Task: estimate the DFT-r2SCAN result for Ti₂AuC MAX phase.
Answer: ΔE_f -0.73 eV per atom

Task: estimate the r2SCAN+U result for Ba₃Fe₂O₈ [C2/m].
Answer: ΔE_f -2.10 eV per atom

Q: What does DFT-PBE give for CaLaON [P2₁/c]?
A: The ΔE_f is -2.05 eV per atom.

Q: What does r2SCAN+rVV10 give for KAgFe2Te4 [P2]?
A: The ΔE_f is -0.31 eV per atom.

Task: estimate the DFT-r2SCAN result for BaMn₂Si₂ [I4/mmm].
Answer: ΔE_f -0.39 eV per atom

Q: What does r2SCAN+U give for Mn₂VO₅ [C2/c]?
A: The ΔE_f is -2.11 eV per atom.

Task: estimate the r2SCAN+rVV10 result for YC₆Te₂ [P-3m1].
Answer: ΔE_f -0.37 eV per atom

Q: What does DFT-HSE06 give for RbNbF₆ [Fm-3m]?
A: The ΔE_f is -3.31 eV per atom.

Q: What does vdW-DF3-opt2 give for NaBaSb [P-62m]?
A: The ΔE_f is -0.91 eV per atom.

Q: What does r2SCAN+U give for CoZrBr6 [R3]?
A: The ΔE_f is -1.27 eV per atom.

Q: What does r2SCAN+rVV10 give for RbLiBe₂O₃ [Cmcm]?
A: The ΔE_f is -2.38 eV per atom.

Task: estimate the DFT-r2SCAN result for BaLa₂ZnO₅ [I4/mcm].
Answer: ΔE_f -3.07 eV per atom

Task: estimate the DFT-r2SCAN result for Ca₂PF [Pnma].
Answer: ΔE_f -2.39 eV per atom

Q: What does DFT-PBE give for LiBaInP₂ [C2/m]?
A: The ΔE_f is -0.78 eV per atom.

Task: estimate the DFT-r2SCAN result for MnFe₃CoB₅ [P2₁/m].
Answer: ΔE_f -0.29 eV per atom

Task: estimate the DFT-PBE result for Rb₃ScBr₆ [P-31c].
Answer: ΔE_f -1.79 eV per atom